First-principles data

La4GeSb(100) surface (P21/m), 12.2 Å thick layer by HSEsol (remark: doubtful: it includes the strain energy of another functional's geometry) → surface energy per unit area 1.07 J m⁻²